Simulation summary

PBE+D3(BJ) predicts that a sheet of BiSbSTe2 (space group C2/m) (1 layer) has a cleaving energy of 0.4 J m-2. PBEsol gives orthorhombic PbCl2 a computed E_g^dir of 3.833 eV. Measurements on it find a band gap of 4.88 eV (orthorhombic, 298 K). PBEsol predicts that SnSi5C6 (space group P3m1) has a computed largest spacing between adjacent energy levels near the Fermi level of 0.679 eV and a computed energy of the lowest unoccupied state relative to the highest occupied state of 0.679 eV. HSE06 gives wurtzite AlAs (space group P6_3mc) a computed E_g^dir of 2.539 eV. When AlAs (zincblende, F-43m) is measured, the smallest direct gap is 2.95 eV (300 K). LDA gives the (10-10) surface of Pb3SeTe2 (space group P-3m1) (7.9 Å film) a computed E_g^dir of 0.604 eV. PBEsol gives the (11-20) surface of CuLiClBr (space group P3m1) (9.7 Å film) a surface energy of 0.1 J m-2. PBE0@PBE predicts that the (001) surface of MgO (6.3 Å film) has an E_vac − E_CBM of 1.1 eV. In experiments on MgO (Fm-3m), the electron affinity is 1 eV. PBEsol gives Zn3MgSSeTe2 (space group Pm) a mean nearest-neighbour (NN) distance of magnesium for a coordination number of 4 of 2.608 angstrom and a mean nearest-neighbour (NN) distance of zinc for a coordination number of 4 of 2.525 angstrom. LAK gives Ga4SbAs2P (space group P-42m) an electron effective mass of 0.06 m0. r2SCAN gives a neutral Ta_W center in WTaSi4 (space group Cmmm) (36-atom cell, from the pure elements) a formation energy of -0.3 eV. LDA predicts that a sheet of TlI (space group Cmcm) (3 layers) has a cleaving energy of 0.4 J m-2. PBEsol predicts that Cd6Se2STe3 (space group P31m) has a compression modulus of 46 GPa.